With DD-RSH-CAM, we obtain for a rhodium atom occupying a bismuth lattice site in paraguanajuatite (bismuth selenide) a nearest-neighbour distance dNN of Rh (neighbour: Se), charge 0 of 2.52 Å and a Rh displacement from the ideal lattice site, charge state 0 of 0.35 Å.